Computed values

With PBE+D3(BJ), we obtain for a neutral Si vacancy in SiGe2N4 [P21/m] (28-atom cell, from the pure elements) (remark: doubtful: it includes the strain energy of another functional's geometry) a formation energy of 11.48 eV.

Calculations on a neutral Y vacancy (V_Y) in pyrochlore Y2Zr2O7 (44 atoms per supercell, pure elements as reference) with PET-OMat-S (machine-learned potential) yield a formation energy of 13.17 eV.

With GGA-PBE, we obtain for neutral antisite Bi on the Se sublattice (Bi_Se) in a sheet of BiSbSeTe2 (20 atoms per supercell, pure elements as reference) a formation energy of 1.84 eV.

Calculations on a neutral Al vacancy (V_Al) (site 1 of 2) in Sc3InAl2Sb6 [P4mm] (48 atoms per supercell, pure elements as reference) with r2SCAN meta-GGA (remark: doubtful: it includes the strain energy of another functional's geometry) yield a formation energy of 0.31 eV.